Computed values

Within PET-OMat-S (machine-learned potential), a neutral Al vacancy defect (v_Al) in Na3AlP2 (No. 15) (24-atom supercell, elemental reference states) is found to have a formation enthalpy of 4.3 eV.
Within DFT-PBE, Sr2RuFeO6 (Fm-3m) (remark: not the ground state) is found to have a lattice parameter a of 7.888 angstrom.
A neutral Ti vacancy (site 3 of 3) in ZrTi3O8 (Cm) (36-atom cell) was studied in DFT-PBEsol, where its total spin moment m_s of the cell equals 4 Bohr magnetons and its maximum site-projected spin moment equals 0.551 Bohr magnetons.
Within DFT-r2SCAN, a neutral C vacancy in HfNbCN (R3m) (28-atom cell) is found to have a density of states within about 0.4 eV of the Fermi energy of 0.353 states/eV per atom.
Within DFT-HSE06, CsTlTiF6 (P3m1) is found to have a calculated energy gap of 5.3 eV.
Within PET-OMat-S (machine-learned potential), a Mg dopant on an In site (Mg_In) (site 4 of 4) in In2AlSb3 (No. 156) (1 of 12 replaced) is found to have a substitutional energy of 0.0 eV.
The (010) surface plane of lanthanum orthotantalate (No. 13) (slab thickness = 11.3 Å) was studied in PET-OMat-S (machine-learned potential), where its specific surface energy equals 0.5 J/m².
Within DFT-PBE, the (001) surface plane of scheelite-type KO4I (slab thickness = 13.0 Å) is found to have a mean NN distance of 1.978 angstrom, a geometric slab thickness excluding atomic radii of 11.76 angstrom and a minimum nearest-neighbour distance of 1.794 angstrom.
A 2D form of InSbSe3 (No. 160) (1 monolayer) was studied in r2SCAN+D3(BJ) (remark: doubtful), where its ionization potential equals 6.1 eV.
As substituting for S in Al4Se3S (P3m1) (11.1% As) was studied in PBE+D3, where its calculated width of the largest electronic gap close to E_F equals 0.924 eV and its calculated HOMO-LUMO gap equals 0.000 eV.
Within WC, the (111) surface plane of L12 Fe3Pd (slab thickness = 4.3 Å) is found to have a density of states within about 0.2 eV of the Fermi energy of 1.407 states/eV per atom, a spin polarization around the Fermi energy of -67.57 % and a maximum site-projected spin moment of 2.882 Bohr magnetons.
The (100) surface plane of cuprostibite (dicopper antimonide) (slab thickness = 4.0 Å) was studied in DFT-PBEsol, where its mean NN distance equals 2.503 angstrom, its geometric slab thickness excluding atomic radii equals 2.978 angstrom and its minimum nearest-neighbour distance equals 2.422 angstrom.
The (110) surface of LiRuIn2 (Fm-3m) (9.1 Å film) was studied in DFT-PBEsol, where its calculated energy gap equals 0.0 eV.
The (110) surface plane of YAl2N3 (No. 36) (slab thickness = 15.0 Å) was studied in DFT-PBEsol, where its calculated energy gap equals 2.2 eV.
Within LAK, Sb substituting for Ta in TaNbN2 (Pmm2) (under -1% of biaxial strain in the (010) plane ({11-20} on the underlying hexagonal axes), 25% Sb) is found to have a density of states within about 0.4 eV of the Fermi energy of 0.079 states/eV per atom.
The (110) surface plane of magnesia (No. 225) (slab thickness = 13.5 Å) was studied in HSEsol, where its calculated energy gap equals 3.5 eV. When bulk MgO (Fm-3m) is measured, the band gap is 7.8 eV (direct).
A Sb dopant on a Sn site (Sb_Sn) in kesterite copper zinc tin sulfide (1 of 4 replaced) was studied in SevenNet-0 (machine-learned potential), where its substitutional energy equals 0.9 eV.
Within DFT-PBEsol, a neutral Ni vacancy defect (v_Ni) (site 2 of 2) in CoNi3Si8 (No. 47) (24-atom supercell) is found to have an average outward displacement of the defect's nearest neighbors of -0.111 angstrom and a largest atomic shift in the host crystal of 0.141 angstrom.
The (11-20) surface plane of CoAgAl (No. 156) (slab thickness = 5.6 Å) was studied in DFT-r2SCAN, where its density of states within about 0.2 eV of the Fermi energy equals 0.415 states/eV per atom, its spin polarization around the Fermi energy equals -29.24 % and its maximum site-projected spin moment equals 1.799 Bohr magnetons.
The (010) surface of Al6As4SbP (Cm) (18.4 Å film) was studied in DFT (LDA), where its electron affinity χ equals 4.5 eV.
Within DFT (LDA), the (001) surface of rock-salt SnSe (Fm-3m) (12.0 Å film) (remark: doubtful: it includes the strain energy of another functional's geometry) is found to have a specific surface energy of 0.3 J/m².
Ga2Al3 (C2/m) was studied in DFT-PBE (remark: doubtful), where its density of states within about 0.4 eV of the Fermi energy equals 0.373 states/eV per atom.
The (11-20) surface of CsKBr2 (R-3m) (5.0 Å film) was studied in PBE+D3(BJ) (remark: doubtful: it includes the strain energy of another functional's geometry), where its specific surface energy equals 0.2 J/m².
The (10-10) surface plane of hexagonal close-packed palladium (slab thickness = 4.8 Å) was studied in BLYP, where its density of states within about 0.2 eV of the Fermi energy equals 2.065 states/eV per atom.